According to r2SCAN+rVV10, lanthanum and vanadium co-doped ZrO$_2$, antipolar orthorhombic phase (Pbca), at 3.12% and 3.12% of cation sites, respectively (fully relaxed Zr$_{30}$LaVO$_{64}$ supercell, one special quasi-random structure) has an effective coordination number of La of 6.8, a mean bond length of La of 2.377 Å, an effective coordination number of Zr of 6.8, a mean bond length of Zr of 2.149 Å, an effective coordination number of V of 4.5 and a mean bond length of V of 1.871 Å.
According to r2SCAN+rVV10, polar Pca2₁ HfO$_2$ containing La on 6.25% of cation sites together with compensating O-site vacancies on 1.56% of O sites ((111) layer biaxially strained by +3%, one Hf$_{30}$La$_2$O$_{63}$ quasirandom cell, no configurational averaging) has an effective coordination number of La of 6.6, a mean bond length of La of 2.413 Å, an effective coordination number of Hf of 6.4, a mean bond length of Hf of 2.135 Å, an effective coordination number of O of 3.2 and a mean bond length of O of 2.143 Å.